Computed values

| formula | case | functional | remark | ²H quadrupolar coupling constant (C_Q) [MHz] | asymmetry η_Q of the quadrupole coupling tensor |
|---|---|---|---|---|---|
| non-crystalline In-Ga oxide of metal composition In:Ga = 2:1 | H atom (neighbours In at 1.89 Å (which has 5 O), In at 1.97 Å (4 O), In at 2.28 Å (5 O); nearest O at 2.36 and 2.37 Å) at interstitial H (charge -1; as H on metal; nearest metals In at 1.9 Å, In at 2.0 Å, In at 2.3 Å, Ga at 3.2 Å and In at 3.3 Å) | LAK on r2SCAN geometries | such values missed their lab check, which had only other elements; a learned potential made the glass; usually not the lowest form at this charge | -0.043 | 0.64 |